* Sr5Cu2O8 [I4/mmm], (101) surface: r2SCAN+U (remark: may be polar) surface energy per unit area 1.16 J m⁻²
* AlCa2GeO6 [P2_1/c], (111) surface: r2SCAN+rVV10 surface energy per unit area 1.27 J m⁻²
* TbInF4 [Cm], (001) surface: DFT-r2SCAN surface energy per unit area 0.03 J m⁻²
* Cu2AgSi3P3S3 [P31m], (11-20) surface: DFT-r2SCAN surface energy per unit area 0.71 J m⁻²
* Ti2PoO6 [C2/c], (111) surface: DFT-r2SCAN (remark: perhaps lowered by a distortion) surface energy per unit area 0.89 J m⁻²
* WOI4 [I4/m], (210) surface: DFT-r2SCAN surface energy per unit area 0.07 J m⁻²
* SnLaPb2TlSe4S [R3m], (0001) surface: DFT-r2SCAN surface energy per unit area 0.17 J m⁻²
* TaLuB4 [P6/mmm], (10-13) surface: DFT-r2SCAN surface energy per unit area 2.96 J m⁻²
* ZnInGaGeAs4 [I-4], (110) surface: DFT-r2SCAN (remark: may be polar) surface energy per unit area 0.71 J m⁻²
* AlBS3 [Cc], (100) surface: r2SCAN+rVV10 surface energy per unit area 0.43 J m⁻²
* aluminum niobate [I4_1md], (110) surface: DFT-r2SCAN surface energy per unit area 1.07 J m⁻²
* Sc5LuTl2Te10 [Pm], (10-1) surface: DFT-r2SCAN surface energy per unit area 0.22 J m⁻²
* PtFe3 [Pm-3n], (321) surface: DFT-r2SCAN surface energy per unit area 2.28 J m⁻²
* Cu4TlCs3Ge4Se12 [P4cc], (101) surface: DFT-r2SCAN surface energy per unit area 0.21 J m⁻²
* ThGe4S6 [P-1], (101) surface: r2SCAN+rVV10 surface energy per unit area 0.25 J m⁻²
* TiHfO [Cmmm], (201) surface: DFT-r2SCAN surface energy per unit area 1.74 J m⁻²
* GaKSe2 [I-4m2], (110) surface: r2SCAN+rVV10 (remark: may be polar) surface energy per unit area 0.95 J m⁻²
* SrCu2S2 [P-3m1], (0001) surface: DFT-r2SCAN surface energy per unit area 0.43 J m⁻²
* Mo2SrO7 [C2/c], (001) surface: DFT-r2SCAN surface energy per unit area 0.19 J m⁻²
* MnGa2S4 [I-4], (211) surface: DFT-r2SCAN surface energy per unit area 0.59 J m⁻²
* Ti3B2C2 [R-3m], (10-17) surface: DFT-PBEsol surface energy per unit area 2.50 J m⁻²
* silver bismuth selenide [Fd-3m], (311) surface: r2SCAN+rVV10 surface energy per unit area 0.64 J m⁻²
* Na2CdSnS4 [Pmn21], (110) surface: r2SCAN+rVV10 surface energy per unit area 0.33 J m⁻²
* InCd2AsS2 [Cmc2_1], (190) surface: r2SCAN+rVV10 surface energy per unit area 0.55 J m⁻²